First-principles data

BaCa2Mg9 (space group C2/m), cadmium substituting for magnesium (Cd_Mg) (site 2 of 3), 1 out of 27 | PET-OMat-S (machine-learned potential) | substitution energy -0.4 eV
4M-YSeF, antimony substituting for selenium (Sb_Se) (site 4 of 4), 1 out of 16 | hybrid DFT (HSE06) (remark: doubtful: it includes the strain energy of another functional's geometry) | substitution energy 3.8 eV
rocksalt HfC, rhenium substituting for hafnium (Re_Hf), 1 out of 16 | r2SCAN+SOC | substitution energy 3.6 eV
As2SSe2 (space group C2/m), iodine substituting for selenium (I_Se) (3-fold site), 1 out of 12 | r2SCAN+D3(BJ) | substitution energy 0.3 eV
Mn3Ga (space group P21/m), Al substituting for Ga, 1 in 8 | DFT-PBEsol (remark: doubtful) | substitution energy 0.3 eV
La2PtPdP2 (space group P-6m2), selenium substituting for phosphorus (Se_P) (next to 3 Pd), 1 out of 8 | hybrid DFT (HSE06) | substitution energy -0.1 eV
Ti3Ni2Au3 (space group P-62m), Sc substituting for Ti, 1 in 9 | DFT (r2SCAN) | substitution energy -0.7 eV
Mg3La4Ge (space group P4/mmm), cadmium substituting for magnesium (Cd_Mg) (14-fold site), 1 out of 12 | r2SCAN+SOC | substitution energy -0.5 eV